GaN, point defect Pt_Ga, charge +2, spin 1/2, about Cs symmetry, nucleus: Ga with 4 N at 1.92 to 2.01 Å, 3.28 Å from the atom with the most spin, mean of 2 alike by PBEsol on HSE06 geometries → nuclear quadrupole coupling constant (NQCC) of gallium-69 22.5 MHz, N↑ − N↓ in the atom's Voronoi cell 0.007 electrons